Simulation summary

HSE06 on r2SCAN+rVV10 geometries gives a free-standing (011) film of 4 cation layers cut from polar orthorhombic (Pca21) HfO2 (polar axis c, 1×2 cell, with 1 × (O²⁻ added on the positive face and O²⁻ taken off on the negative face) per 74 Å² cell, faces named by its polarization as cut) (remark: not checked against measurements; the film left that phase as it relaxed, and what it became depends on the search; the k-mesh can miss a band edge) an ionisation energy EI on the P+ side of 7.31 eV, an ionization potential (IP) of the negative polar face of 6.46 eV, an electron affinity of the positive polar surface of 2.46 eV, an EA (negative polar face) of 1.60 eV and a calculated band gap (counting any surface states) of 4.85 eV.
one-shot HSE06 on r2SCAN+rVV10 orbitals and geometries gives an isolated slab with 5 metal-atom layers built from bulk P21/c Hf0.5Zr0.5O2 in the (-111) orientation (interleaved Hf and Zr planes, top and bottom surfaces each with 4 H2O adsorbed per 44 Å² cell) (remark: this method missed its lab check; some molecules are loosely bound and turn easily; sensitive to the arrangement of H; the k-mesh can miss a band edge) a bulk-based ionization potential (IP) of the surface with higher E_vac of 6.31 eV and a bulk-based ionization potential (IP) of the surface with lower E_vac of 6.28 eV.